Relaxed structures from a DFT study of MoO2I2 adsorbed on Mo(110) precovered with 10.7 CO per nm²

They can include metastable forms and reference structures, such as a clean host or a free molecule. Learned potentials proposed many of the starting structures, and made any amorphous part.

A slab (C12I2Mo65O14), relaxed in rev-vdW-DF2 with the first 32 atoms held:
93
Lattice="10.9074 0 0 -3.6358 10.2836 0 0 0 27.5" pbc="T T F"
Mo 0 0 6
Mo 2.727 0 6
Mo 5.454 0 6
Mo 8.181 0 6
Mo -0.909 2.571 6
Mo 1.818 2.571 6
Mo 4.545 2.571 6
Mo 7.272 2.571 6
Mo -1.818 5.142 6
Mo 0.909 5.142 6
Mo 3.636 5.142 6
Mo 6.363 5.142 6
Mo -2.727 7.713 6
Mo 0 7.713 6
Mo 2.727 7.713 6
Mo 5.454 7.713 6
Mo 0.909 1.285 8.226
Mo 3.636 1.285 8.226
Mo 6.363 1.285 8.226
Mo 9.089 1.285 8.226
Mo 0 3.856 8.226
Mo 2.727 3.856 8.226
Mo 5.454 3.856 8.226
Mo 8.181 3.856 8.226
Mo -0.909 6.427 8.226
Mo 1.818 6.427 8.226
Mo 4.545 6.427 8.226
Mo 7.272 6.427 8.226
Mo -1.818 8.998 8.226
Mo 0.909 8.998 8.226
Mo 3.636 8.998 8.226
Mo 6.363 8.998 8.226
Mo 5.446 0.019 10.45
Mo 3.633 5.142 10.416
Mo -2.696 7.705 10.431
Mo 5.462 7.692 10.417
Mo -0.874 10.278 10.45
Mo 0.007 0 10.454
Mo 8.14 0.011 10.459
Mo 1.804 2.582 10.45
Mo 4.546 2.58 10.451
Mo 7.253 2.581 10.477
Mo 9.991 2.568 10.464
Mo -1.806 5.133 10.462
Mo 0.907 5.148 10.458
Mo 6.377 5.149 10.472
Mo 0.006 7.705 10.459
Mo 2.73 7.72 10.463
Mo 6.356 8.97 12.468
Mo 0.982 1.238 12.614
Mo 3.641 9.065 12.648
Mo 3.587 1.218 12.683
Mo 9.029 1.257 12.67
Mo 2.675 3.79 12.678
Mo 8.082 3.832 12.719
Mo 5.391 3.881 12.724
Mo -0.848 6.422 12.709
Mo 1.813 6.368 12.697
Mo 4.555 6.459 12.68
Mo -1.804 8.977 12.739
Mo 0.946 8.983 12.655
Mo 6.263 1.322 12.812
Mo -0.068 3.741 12.833
Mo 7.302 6.416 12.781
O 7.556 8.262 13.943
O 5.202 9.861 13.939
C -0.421 2.063 14.159
C 5.072 2.192 14.358
C 4.678 4.734 14.453
C 4.309 7.357 14.472
C 6.879 0.649 14.631
C 2.121 3.424 14.594
C -0.623 4.532 14.619
C -1.017 7.137 14.597
C 1.44 8.766 14.615
Mo 7.113 10.216 14.645
C 7.777 3.278 14.66
C 1.82 6.083 14.726
C 7.256 5.873 14.763
I 2.49 0.263 15.153
O -0.617 1.832 15.402
O 4.849 2.235 15.52
O 4.511 4.846 15.604
O 4.278 7.707 15.579
O 1.979 3.259 15.733
O -1.076 7.376 15.731
O 7.055 0.442 15.752
O 7.676 3.1 15.798
O -0.762 4.651 15.766
O 1.584 8.754 15.763
O 7.212 5.83 15.91
O 1.819 6.008 15.874
I 6.958 9.269 17.164

A slab (C12I2Mo65O14), relaxed in rev-vdW-DF2 with the first 32 atoms held:
93
Lattice="10.9074 0 0 -3.6358 10.2836 0 0 0 27.5" pbc="T T F"
Mo 0 0 6
Mo 2.727 0 6
Mo 5.454 0 6
Mo 8.181 0 6
Mo -0.909 2.571 6
Mo 1.818 2.571 6
Mo 4.545 2.571 6
Mo 7.272 2.571 6
Mo -1.818 5.142 6
Mo 0.909 5.142 6
Mo 3.636 5.142 6
Mo 6.363 5.142 6
Mo -2.727 7.713 6
Mo 0 7.713 6
Mo 2.727 7.713 6
Mo 5.454 7.713 6
Mo 0.909 1.285 8.226
Mo 3.636 1.285 8.226
Mo 6.363 1.285 8.226
Mo 9.089 1.285 8.226
Mo 0 3.856 8.226
Mo 2.727 3.856 8.226
Mo 5.454 3.856 8.226
Mo 8.181 3.856 8.226
Mo -0.909 6.427 8.226
Mo 1.818 6.427 8.226
Mo 4.545 6.427 8.226
Mo 7.272 6.427 8.226
Mo -1.818 8.998 8.226
Mo 0.909 8.998 8.226
Mo 3.636 8.998 8.226
Mo 6.363 8.998 8.226
Mo 8.151 0.022 10.443
Mo 1.821 2.59 10.431
Mo 3.638 5.148 10.421
Mo 5.443 7.71 10.414
Mo -0.885 10.268 10.449
Mo 7.265 10.272 10.431
Mo 5.444 -0.001 10.485
Mo -0.904 2.582 10.475
Mo 4.54 2.573 10.451
Mo 7.283 2.565 10.465
Mo -1.784 5.123 10.46
Mo 0.917 5.149 10.45
Mo 6.375 5.14 10.453
Mo 0.015 7.734 10.502
Mo 2.73 7.736 10.462
Mo 8.187 7.68 10.456
Mo 0.966 1.225 12.515
Mo 6.329 8.991 12.468
Mo 3.586 1.253 12.69
Mo 6.304 1.349 12.702
Mo 2.694 3.829 12.699
Mo 5.464 3.927 12.695
Mo 8.16 3.932 12.702
Mo -0.843 6.379 12.674
Mo 1.84 6.395 12.719
Mo 4.575 6.484 12.653
Mo 7.339 6.494 12.66
Mo 0.917 8.994 12.683
Mo -1.837 8.982 12.757
Mo 3.659 9.092 12.75
Mo 9.076 1.307 12.863
Mo -0.029 3.725 12.858
O 7.475 8.148 13.939
O 5.38 9.869 14.082
C -0.047 1.996 14.246
C 5.559 2.082 14.443
C 2.751 2.778 14.442
C 2.016 5.052 14.432
C 1.312 7.335 14.445
C 4.804 4.714 14.456
C 7.492 4.657 14.467
C 4.333 7.305 14.497
C 2.789 9.808 14.453
C 8.267 2.025 14.574
C -1.406 6.816 14.565
C -0.686 4.29 14.687
Mo 7.322 10.124 14.652
I -0.557 9.976 15.032
O 0.017 1.775 15.495
O 5.369 2.192 15.59
O 2.674 2.589 15.59
O 4.656 4.818 15.607
O 1.942 5.037 15.601
O 7.33 4.963 15.581
O 1.238 7.532 15.594
O 4.322 7.558 15.629
O 2.635 9.916 15.605
O 8.104 2.125 15.72
O -1.589 6.97 15.697
O -0.821 4.386 15.831
I 7.275 9.214 17.172

A slab (C12I2Mo65O14), relaxed in rev-vdW-DF2 with the first 32 atoms held:
93
Lattice="10.9074 0 0 -3.6358 10.2836 0 0 0 27.5" pbc="T T F"
Mo 0 0 6
Mo 2.727 0 6
Mo 5.454 0 6
Mo 8.181 0 6
Mo -0.909 2.571 6
Mo 1.818 2.571 6
Mo 4.545 2.571 6
Mo 7.272 2.571 6
Mo -1.818 5.142 6
Mo 0.909 5.142 6
Mo 3.636 5.142 6
Mo 6.363 5.142 6
Mo -2.727 7.713 6
Mo 0 7.713 6
Mo 2.727 7.713 6
Mo 5.454 7.713 6
Mo 0.909 1.285 8.226
Mo 3.636 1.285 8.226
Mo 6.363 1.285 8.226
Mo 9.089 1.285 8.226
Mo 0 3.856 8.226
Mo 2.727 3.856 8.226
Mo 5.454 3.856 8.226
Mo 8.181 3.856 8.226
Mo -0.909 6.427 8.226
Mo 1.818 6.427 8.226
Mo 4.545 6.427 8.226
Mo 7.272 6.427 8.226
Mo -1.818 8.998 8.226
Mo 0.909 8.998 8.226
Mo 3.636 8.998 8.226
Mo 6.363 8.998 8.226
Mo 8.151 0.021 10.442
Mo 1.822 2.59 10.431
Mo 3.638 5.147 10.421
Mo 5.444 7.71 10.415
Mo -0.884 10.268 10.449
Mo 7.266 10.272 10.432
Mo -0.904 2.582 10.475
Mo 4.54 2.572 10.45
Mo 7.284 2.565 10.464
Mo -1.783 5.123 10.46
Mo 0.918 5.149 10.451
Mo 6.375 5.14 10.453
Mo 0.016 7.734 10.502
Mo 2.73 7.736 10.462
Mo 8.187 7.68 10.457
Mo 1.809 10.283 10.485
Mo 0.969 1.225 12.515
Mo 6.329 8.992 12.469
Mo 3.589 1.251 12.689
Mo 6.306 1.348 12.701
Mo 2.697 3.829 12.7
Mo 5.466 3.925 12.694
Mo 8.163 3.931 12.702
Mo -0.841 6.378 12.674
Mo 1.842 6.394 12.72
Mo 4.578 6.484 12.653
Mo 7.341 6.494 12.66
Mo 0.918 8.992 12.683
Mo -1.835 8.982 12.757
Mo 3.658 9.092 12.751
Mo 9.078 1.308 12.864
Mo -0.025 3.726 12.858
O 7.478 8.149 13.939
O 5.385 9.873 14.087
C -0.054 1.997 14.243
C 5.559 2.077 14.442
C 2.747 2.78 14.443
C 2.038 5.067 14.436
C 1.313 7.337 14.445
C 4.82 4.711 14.46
C 7.507 4.657 14.472
C 4.347 7.305 14.499
C 2.799 9.805 14.459
C 8.27 2.03 14.574
C -1.405 6.818 14.565
C -0.663 4.298 14.692
Mo 7.323 10.127 14.653
I -0.551 9.977 15.029
O 0.014 1.774 15.493
O 5.366 2.186 15.589
O 2.67 2.588 15.59
O 4.677 4.817 15.611
O 1.974 5.049 15.606
O 7.348 4.962 15.585
O 1.24 7.531 15.596
O 4.339 7.559 15.63
O 2.646 9.914 15.611
O 8.106 2.13 15.719
O -1.587 6.974 15.697
O -0.793 4.397 15.837
I 7.285 9.218 17.174

A slab (C12I2Mo65O14), relaxed in rev-vdW-DF2 with the first 32 atoms held:
93
Lattice="10.9074 0 0 -3.6358 10.2836 0 0 0 27.5" pbc="T T F"
Mo 0 0 6
Mo 2.727 0 6
Mo 5.454 0 6
Mo 8.181 0 6
Mo -0.909 2.571 6
Mo 1.818 2.571 6
Mo 4.545 2.571 6
Mo 7.272 2.571 6
Mo -1.818 5.142 6
Mo 0.909 5.142 6
Mo 3.636 5.142 6
Mo 6.363 5.142 6
Mo -2.727 7.713 6
Mo 0 7.713 6
Mo 2.727 7.713 6
Mo 5.454 7.713 6
Mo 0.909 1.285 8.226
Mo 3.636 1.285 8.226
Mo 6.363 1.285 8.226
Mo 9.089 1.285 8.226
Mo 0 3.856 8.226
Mo 2.727 3.856 8.226
Mo 5.454 3.856 8.226
Mo 8.181 3.856 8.226
Mo -0.909 6.427 8.226
Mo 1.818 6.427 8.226
Mo 4.545 6.427 8.226
Mo 7.272 6.427 8.226
Mo -1.818 8.998 8.226
Mo 0.909 8.998 8.226
Mo 3.636 8.998 8.226
Mo 6.363 8.998 8.226
Mo 8.152 0.021 10.443
Mo 1.822 2.59 10.431
Mo 3.638 5.147 10.421
Mo 5.444 7.71 10.414
Mo -0.885 10.268 10.449
Mo 7.265 10.271 10.431
Mo 5.444 -0.001 10.485
Mo -0.904 2.582 10.475
Mo 4.54 2.573 10.451
Mo 7.284 2.565 10.464
Mo -1.784 5.123 10.46
Mo 0.918 5.149 10.45
Mo 6.376 5.14 10.453
Mo 0.016 7.734 10.501
Mo 2.73 7.736 10.462
Mo 8.187 7.68 10.457
Mo 0.967 1.225 12.515
Mo 6.33 8.991 12.469
Mo 3.588 1.253 12.69
Mo 6.306 1.349 12.702
Mo 2.696 3.83 12.7
Mo 5.465 3.925 12.694
Mo 8.162 3.931 12.703
Mo -0.841 6.378 12.674
Mo 1.842 6.395 12.719
Mo 4.578 6.484 12.653
Mo 7.341 6.494 12.66
Mo 0.918 8.993 12.683
Mo -1.835 8.982 12.757
Mo 3.659 9.092 12.751
Mo 9.077 1.307 12.862
Mo -0.026 3.725 12.858
O 7.478 8.149 13.94
O 5.384 9.871 14.084
C -0.047 1.997 14.247
C 5.56 2.079 14.443
C 2.751 2.778 14.442
C 2.029 5.057 14.433
C 1.315 7.336 14.445
C 4.813 4.712 14.458
C 7.502 4.659 14.469
C 4.345 7.305 14.498
C 2.795 9.807 14.456
C 8.269 2.029 14.573
C -1.402 6.818 14.565
C -0.674 4.294 14.689
Mo 7.324 10.125 14.652
I -0.555 9.977 15.031
O 0.017 1.775 15.496
O 5.368 2.187 15.59
O 2.674 2.589 15.589
O 4.668 4.817 15.609
O 1.959 5.043 15.602
O 7.34 4.965 15.582
O 1.242 7.532 15.595
O 4.337 7.559 15.63
O 2.642 9.915 15.608
O 8.106 2.129 15.718
O -1.584 6.972 15.697
O -0.807 4.391 15.834
I 7.282 9.216 17.173

A slab (C12I2Mo65O14), relaxed in rev-vdW-DF2 with the first 32 atoms held:
93
Lattice="10.9074 0 0 -3.6358 10.2836 0 0 0 27.5" pbc="T T F"
Mo 0 0 6
Mo 2.727 0 6
Mo 5.454 0 6
Mo 8.181 0 6
Mo -0.909 2.571 6
Mo 1.818 2.571 6
Mo 4.545 2.571 6
Mo 7.272 2.571 6
Mo -1.818 5.142 6
Mo 0.909 5.142 6
Mo 3.636 5.142 6
Mo 6.363 5.142 6
Mo -2.727 7.713 6
Mo 0 7.713 6
Mo 2.727 7.713 6
Mo 5.454 7.713 6
Mo 0.909 1.285 8.226
Mo 3.636 1.285 8.226
Mo 6.363 1.285 8.226
Mo 9.089 1.285 8.226
Mo 0 3.856 8.226
Mo 2.727 3.856 8.226
Mo 5.454 3.856 8.226
Mo 8.181 3.856 8.226
Mo -0.909 6.427 8.226
Mo 1.818 6.427 8.226
Mo 4.545 6.427 8.226
Mo 7.272 6.427 8.226
Mo -1.818 8.998 8.226
Mo 0.909 8.998 8.226
Mo 3.636 8.998 8.226
Mo 6.363 8.998 8.226
Mo 5.442 0.008 10.418
Mo 7.26 2.578 10.417
Mo 9.078 5.15 10.417
Mo -0.012 7.721 10.418
Mo 8.179 -0.001 10.488
Mo -0.91 2.57 10.487
Mo 1.837 2.556 10.458
Mo 4.548 2.567 10.457
Mo 0.908 5.141 10.487
Mo 3.655 5.127 10.457
Mo 6.365 5.138 10.457
Mo -2.724 7.709 10.458
Mo 2.726 7.712 10.488
Mo 5.472 7.698 10.458
Mo -3.617 10.268 10.458
Mo -0.906 10.28 10.458
Mo 9.06 1.3 12.625
Mo -0.029 3.871 12.624
Mo 1.788 6.441 12.625
Mo 3.606 9.013 12.625
Mo 0.913 1.276 12.684
Mo 3.653 1.268 12.713
Mo 6.359 1.276 12.661
Mo 2.735 3.847 12.682
Mo 5.471 3.838 12.71
Mo 8.177 3.847 12.657
Mo -0.914 6.418 12.66
Mo 4.549 6.419 12.684
Mo 7.288 6.41 12.711
Mo -1.802 8.98 12.712
Mo 0.905 8.989 12.662
Mo 6.367 8.99 12.684
C -0.04 1.94 14.34
C 1.76 4.513 14.323
C 3.593 7.089 14.335
C 5.415 9.657 14.34
C 2.961 1.739 14.574
C 4.778 4.323 14.561
C 6.592 6.886 14.564
C -2.488 9.446 14.572
C 6.144 1.38 14.698
C 7.961 3.939 14.69
C -1.154 6.525 14.691
C 0.682 9.089 14.697
O -0.411 2.2 15.422
O 1.362 4.772 15.397
O 3.222 7.35 15.418
O 5.045 9.915 15.423
O 2.757 1.874 15.709
O 4.584 4.469 15.698
O 6.395 7.024 15.701
O -2.682 9.575 15.71
O 6.077 1.411 15.848
O 7.892 3.961 15.841
O -1.237 6.559 15.842
O 0.605 9.117 15.847
O 4.395 2.691 18.298
I 2.343 5.564 18.758
I 6.635 5.341 19.069
Mo 4.388 4.042 19.318
O 4.242 3.486 20.908

A slab (C12Mo64O12), relaxed in rev-vdW-DF2 with the first 32 atoms held:
88
Lattice="10.9074 0 0 -3.6358 10.2836 0 0 0 27.5" pbc="T T F"
Mo 0 0 6
Mo 2.727 0 6
Mo 5.454 0 6
Mo 8.181 0 6
Mo -0.909 2.571 6
Mo 1.818 2.571 6
Mo 4.545 2.571 6
Mo 7.272 2.571 6
Mo -1.818 5.142 6
Mo 0.909 5.142 6
Mo 3.636 5.142 6
Mo 6.363 5.142 6
Mo -2.727 7.713 6
Mo 0 7.713 6
Mo 2.727 7.713 6
Mo 5.454 7.713 6
Mo 0.909 1.285 8.226
Mo 3.636 1.285 8.226
Mo 6.363 1.285 8.226
Mo 9.089 1.285 8.226
Mo 0 3.856 8.226
Mo 2.727 3.856 8.226
Mo 5.454 3.856 8.226
Mo 8.181 3.856 8.226
Mo -0.909 6.427 8.226
Mo 1.818 6.427 8.226
Mo 4.545 6.427 8.226
Mo 7.272 6.427 8.226
Mo -1.818 8.998 8.226
Mo 0.909 8.998 8.226
Mo 3.636 8.998 8.226
Mo 6.363 8.998 8.226
Mo 10.896 0.013 10.448
Mo 1.821 2.584 10.444
Mo 4.559 2.588 10.42
Mo 0.908 5.131 10.445
Mo 3.63 5.149 10.386
Mo 2.735 7.706 10.435
Mo 2.705 0.007 10.467
Mo -0.904 2.562 10.459
Mo 7.273 2.555 10.458
Mo -1.796 5.123 10.457
Mo 6.387 5.161 10.48
Mo -2.727 7.723 10.489
Mo 0.011 7.71 10.464
Mo 5.439 7.731 10.456
Mo 1.81 10.256 10.482
Mo 4.547 10.276 10.46
Mo 1.829 6.403 12.639
Mo 7.269 6.408 12.598
Mo -1.837 8.981 12.624
Mo 0.91 8.964 12.621
Mo 0.86 1.219 12.717
Mo 3.583 1.215 12.661
Mo 6.339 1.287 12.691
Mo 9.082 1.258 12.709
Mo -0.001 3.835 12.714
Mo 2.687 3.793 12.691
Mo 8.18 3.845 12.692
Mo 5.402 3.862 12.685
Mo -0.891 6.416 12.693
Mo 4.572 6.468 12.683
Mo 3.591 8.991 12.71
Mo 6.35 9.002 12.688
C 5.308 7.662 14.115
C 3.158 0.063 14.288
C 5.471 1.895 14.436
C 4.515 4.625 14.374
C 7.375 4.552 14.414
C -1.749 7.152 14.374
C 0.224 0.819 14.614
C 8.384 1.677 14.578
C 2.05 3.247 14.552
C -0.682 4.284 14.578
C 2.888 9.409 14.568
C 1.495 6.573 14.656
O 5.984 8.37 14.869
O -2.122 7.426 15.449
O -0.565 9.929 15.388
O 4.296 4.865 15.496
O 7.162 4.868 15.518
O 5.206 2.033 15.565
O 0.08 0.613 15.744
O 8.195 1.802 15.716
O 1.92 3.072 15.693
O -0.849 4.407 15.72
O 2.619 9.506 15.693
O 1.375 6.647 15.8
